Computed values

GdGa₁₅As₁₆ in I-43m | r²SCAN | formation enthalpy: -0.46 eV per atom
CsCuSiS₃ in C222₁ | r2SCAN+rVV10 | formation enthalpy: -0.91 eV per atom
La2ThTa2N6 in I4/mmm | r²SCAN | formation enthalpy: -1.67 eV per atom
Zn7Be24GeTe32 in P-43m | r2SCANh | formation enthalpy: -0.47 eV per atom
Cs₆K₂BaTi₂O₉ in P-1 | r²SCAN | formation enthalpy: -2.24 eV per atom
ZnAl₂SnP₄ in I-4 | SCAN | formation enthalpy: -0.49 eV per atom
Li13Cu4MgAl15Se7S25 in P1 | r²SCAN | formation enthalpy: -1.29 eV per atom
magnesium bismuthate (Bi₂MgO₆) in P-31m | r²SCAN | formation enthalpy: -1.28 eV per atom
GaHf3N2 in P63/mmc | r²SCAN | formation enthalpy: -1.43 eV per atom
Zn₁₅Sn₈GeSi₈As₃₂ in P-4 | r2SCANh | formation enthalpy: -0.24 eV per atom
FeSi-type chromium monogermanide | PBEsol | formation enthalpy: -0.05 eV per atom
Cs4Zr9N12 in P-1 | r2SCAN+rVV10 | formation enthalpy: -1.54 eV per atom